Compound  Symmetry  Method  Remark  ΔHf [eV atom⁻¹]
Ti2Nb2N3  I4/mmm, #139  vdW-DF-cx  doubtful: it includes the strain energy of another functional's geometry  -1.72
Zr2Ru  P-3m1, #164  rev-vdW-DF2  doubtful: it includes the strain energy of another functional's geometry  -0.32
ThTlInF6  P-6, #174  DFT-PBEsol  -  -3.03
Nb4Si3GeTe4  I-42m  r2SCAN+D3(BJ)  -  -0.53
NbGeAs  I4mm, #107  PET-OMat-S (machine-learned potential)  -  -0.37
Ag2CuSbS4  I-4, #82  PET-OMAD-S (machine-learned potential)  -  -0.16
InGa2AlAs4  I-4, #82  MS-B86bl  -  -0.36
NaAuS2  P4/mbm  r2SCAN+D3(BJ)  doubtful: it includes the strain energy of another functional's geometry  -0.61
CaAgSb  P63mc, #186  DFT-PBEsol  -  -0.72
TiTaWRh  F-43m  rSCAN  doubtful: it includes the strain energy of another functional's geometry  -0.39
Sr5Ca3Ru2N8  P1  SevenNet-0 (machine-learned potential)  -  -0.56
Sb2SnSe5  P1, #1  rev-vdW-DF2  doubtful: it includes the strain energy of another functional's geometry  -0.16
Y2ScN2  Cm, #8  PET-OMat-S (machine-learned potential)  -  -1.43
Mo3Te5Se  R3  rVV10  -  -0.16
InAl2GaAs2Sb2  Pm, #6  DFT-PBEsol  -  -0.20
Ca3Ag2Zn  Cmmm, #65  BEEF-vdW  -  -0.30